DFT results

r2SCAN gives tetragonal ErCu8Al4 (space group I4/mmm) (remark: 4f moments left out) a total magnetic moment per atom of 0.00 μB per atom.